Within PBEsol+SOC, alpha-Co (space group P6_3/mmc) (uniaxial [1-100] strain of -2%) is found to have a net moment of 1.6 μB per atom. In the lab, unstrained Co (P63/mmc) shows a saturation moment per atom of 1.716 μB (saturation value at 0 K). Within r²SCAN, CaEu5Zn4Ga2 (space group I4/mmm) is found to have a net moment of 3.0 μB per atom.